Calculated properties

Q: What does DFT (r2SCAN) give for the 193Ir Mössbauer spectrum of Mg6IrPd5 in Cmmm?
A: The iridium quadrupole splitting Δ is -0.29 mm/s, the principal EFG component Vzz at the Ir site is -1.85 ×10²¹ V/m² and the ηQ(Ir) is 0.33.

Q: What does DFT (r2SCAN) give for iridium-193 Mössbauer spectra of monoclinic lead iridium fluoride Pb2IrF8 in C2/m?
A: The iridium quadrupole splitting Δ is -6.27 mm/s, the principal EFG component Vzz at the Ir site is -38.3 ×10²¹ V/m² and the ηQ(Ir) is 0.62.

Q: What does DFT (r2SCAN) give for the 193Ir Mössbauer spectrum of HoIr in Pm-3m?
A: The iridium quadrupole splitting Δ is -0.50 mm/s, the principal EFG component Vzz at the Ir site is -3.27 ×10²¹ V/m² and the ηQ(Ir) is 0.00.

Q: What does DFT (r2SCAN) give for gold-197 Mössbauer spectra of orthorhombic intermetallic K2Ag2Au in Immm?
A: The gold quadrupole splitting Δ is -2.98 mm/s, the principal EFG component Vzz at the Au site is -27.0 ×10²¹ V/m² and the ηQ(Au) is 0.50.

Task: estimate the DFT (r2SCAN) result for gold-197 Mössbauer spectra of tetragonal intermetallic ZrAu in P4/nmm.
Answer: gold quadrupole splitting Δ -1.83 mm/s, principal EFG component Vzz at the Au site -17.3 ×10²¹ V/m² and ηQ(Au) 0.00

Task: estimate the DFT (r2SCAN) result for iridium-193 Mössbauer spectra of tetragonal intermetallic Sc4RuIr in P4/mmm.
Answer: iridium quadrupole splitting Δ 0.78 mm/s, principal EFG component Vzz at the Ir site 5.07 ×10²¹ V/m² and ηQ(Ir) 0.00

Q: What does DFT (r2SCAN) give for iridium-193 Mössbauer spectra of monoclinic iridium indium silicide Ir2InSi in P2/m?
A: The iridium quadrupole splitting Δ is 1.01 mm/s, the principal EFG component Vzz at the Ir site is 6.31 ×10²¹ V/m² and the ηQ(Ir) is 0.50.

Task: estimate the DFT (r2SCAN) result for iridium-193 Mössbauer spectra of orthorhombic intermetallic Zr6IrPd5 in Immm.
Answer: iridium quadrupole splitting Δ 0.52 mm/s, principal EFG component Vzz at the Ir site 3.35 ×10²¹ V/m² and ηQ(Ir) 0.31